{"formula": "IrNiSi", "sg": "Pnma", "xc": "r²SCAN", "formation energy per atom [eV/atom]": -0.55}
{"formula": "Bi2Te3", "sg": "P21/m", "xc": "r2SCAN+rVV10", "formation energy per atom [eV/atom]": -0.23, "observed": "Bi2Te3 (R-3m): formation enthalpy = -78.24 kJ/mol (298 K)"}